- ScRhO₃ (P2₁/c): DFT (r2SCAN) energy above the convex hull 2 meV atom⁻¹, cohesive energy 5.97 eV/atom, crystallographic density Dx 6.22 g cm⁻³
- TlIr(PO₄)₂ (C2/m): r²SCAN shifted to the HSE06 gap index of refraction for b-polarized light (589 nm) 1.21, index of refraction at 589 nm approximately perpendicular to the bc-plane 1.83, refractive index at 5° from [001] at a wavelength of 589 nm 2.75
- BaRhPdSb₂ (P4/nmm): DFT (r2SCAN) plasma frequency ωp 3.89 eV, Fermi velocity vF (rms) 4.79 ×10⁵ m/s, ρ·λ 16.5 ×10⁻¹⁶ Ω m², lowest plasma frequency ωp 1.13 eV, largest principal value of ωp 4.70 eV, best-axis ρλ 11.4 ×10⁻¹⁶ Ω m²
- Zr₂CoCu (P4/mmm): DFT (r2SCAN) λ_dip (reflectance) 480 nm, dip reflectance 39 %
- LaNi9Zn2 (P4/mbm): DFT (r2SCAN) NN Ni–Ni separation 2.32 Å, nearest-neighbour bond length d(Ni–Zn) 2.63 Å, nearest-neighbour bond length d(La–Ni) 2.98 Å
- Rh₅IrPd₂ (I4/mmm): DFT (r2SCAN) nearest-neighbour bond length d(Rh–Ir) 2.66 Å, NN Rh–Rh separation 2.66 Å, NN Pd–Pd separation 2.71 Å
- Li5Pd6Sn (Cmmm): DFT (r2SCAN) volume per atom 13.8 Å³/atom
- Ti5Mn4Ga (P4/mmm): DFT (r2SCAN) EFG tensor eigenvalue Vzz for Ga -2.57 ×10²¹ V/m², ηQ(Ga) 0.00, magnitude of e²qQ/h at the Ga site 10.6 MHz, highest pure quadrupole resonance frequency of gallium 5.32 MHz